DFT results

amorphous phase of InGaZnO4 (270 K/ps quench), O atom (neighbours Ga at 1.86 Å (which has 5 O), Zn at 1.94 Å (4 O), In at 2.13 Å (5 O); 2.62 Å from the defect) at an O vacancy (charge 0; the missing O was bonded to 2 Ga and 1 Zn; nearest metals Zn at 1.6 Å, Ga at 1.8 Å, Ga at 1.8 Å, Zn at 3.2 Å and In at 3.4 Å), spectrum broadened by 1 eV, photon energies calibrated using the experimental ZnO peak
functional: r2SCAN with a full core hole
remark: such values missed their lab check; a learned potential made the glass
onset energy of the oxygen K-edge NEXAFS spectrum at the 0.25 Mb level: 531.07 eV
centre of gravity of the oxygen K-edge X-ray absorption spectrum over 528–548 eV: 538.45 eV
O K-edge XANES peak energy (peak 1 of 3): 534.6 eV
O K-edge NEXAFS peak energy (2nd peak out of 3): 540.0 eV
energy position of peak 3 of 3 in the O K-edge absorption spectrum: 545.5 eV